First-principles data

Formula & System & Functional & Computed VBM–CBM gap [eV] \\
\hline
TbScGe & slab model of the (001) surface, t ≈ 8 Å, outermost Tb atoms replaced with Lu & r²SCAN & 0.00 \\